Within optPBE-vdW, a S substitutional on Cl (S(Cl)) (site 3 of 3) in a sheet of VNICl3 (with 8.33% sulfur) is found to have a cell spin magnetic moment of 1 μB and a max. atomic spin moment ms of 0.336 μB. Within HSE06+D3(BJ), a Cd substitutional on Hf (Cd(Hf)) in CdI2-type hafnium(IV) telluride (substitution level 1/9) is found to have an electronic DOS in a window of about ±0.4 eV centered on the Fermi energy of 0.230 states/eV per atom. Within HSE06 hybrid DFT, chromium thiochloride (CrSCl) (P3m1, No. 156) is found to have a max. atomic spin moment ms of 3.014 μB. Within r²SCAN+SOC, Sr2CaPd4In3 (C222, No. 21) is found to have an electronic DOS in a window of about ±0.4 eV centered on the Fermi energy of 0.522 states/eV per atom. rubidium calcium trifluoride (RbCaF3) (P4/mbm, No. 127) was studied in GW (G0W0@PBEsol), where its calculated minimum direct energy gap equals 10.02 eV. In the lab, RbCaF3 (perovskite, Pm-3m) shows a band gap of 10.8 eV (impurity luminescence excitation spectrum). A neutral Ge-on-Hf antisite defect (Ge(Hf)) in hafnium germanate (HfGeO4) (P21212, No. 18) (24-site supercell) was studied in mBEEF, where its calculated widest band gap in the vicinity of the Fermi level equals 2.917 eV and its calculated HOMO-LUMO energy gap ΔEHL equals 2.917 eV. Within r²SCAN+D3(BJ)-ATM, Cd4Se3Te (P-4m2) is found to have a calculated widest band gap in the vicinity of the Fermi level of 0.934 eV and a calculated HOMO-LUMO energy gap ΔEHL of 0.934 eV. RhAg2Zn3 (P4/mmm) was studied in r²SCAN+SOC, where its cell volume per atom equals 15 Å^3/atom. WMo2S5Te (Cm, No. 8) was studied in HSE06+D3(BJ), where its calculated energy gap equals 1.4 eV. Within HSE06 hybrid DFT, a vanadium substitutional on Pt in Pt2B (P63/mmc, No. 194) (substitution level 1/16) is found to have an electronic DOS in a window of about ±0.4 eV centered on the Fermi energy of 0.357 states/eV per atom, a spin polarization near EF of 8.43 %, a cell spin magnetic moment of 2.636 μB and a max. atomic spin moment ms of 2.217 μB. The (101) facet of Hf2Ti4In2C (I4/mmm, No. 139) (19.6 Å thick film) was studied in vdW-DF3-opt2, where its WF equals 4.5 eV. Within DFT (PBEsol), V4Mo5 (I4/mmm, No. 139) is found to have an electronic DOS in a window of about ±0.2 eV centered on the Fermi energy of 0.637 states/eV per atom, a shear modulus (VRH average) of 97.45 GPa, an E_VRH of 258.3 GPa, a c11 of 438.8 GPa, a c12 of 150.9 GPa and a c13 of 148.8 GPa. An Y substitutional on La (Y(La)) in La2ZrO5 (Cmcm, No. 63) (substitution level 1/8) was studied in HSE06 hybrid DFT, where its calculated widest band gap in the vicinity of the Fermi level equals 5.175 eV and its calculated HOMO-LUMO energy gap ΔEHL equals 5.175 eV. The (11-20) facet of YGaN2 (P3m1, No. 156) (5.3 Å thick film) was studied in r2SCAN meta-GGA, where its surface energy per unit area equals 1.1 J/m^2. The (001) facet of Nb2Sn3 (Cmce, No. 64) (7.1 Å thick film) was studied in HISS, where its WF equals 4.3 eV. Within HSE06 hybrid DFT, a Zn substitutional on Ag (Zn(Ag)) in La2Ag2O5 (C2/m, No. 12) (substitution level 1/8) is found to have an electronic DOS in a window of about ±0.4 eV centered on the Fermi energy of 0.119 states/eV per atom.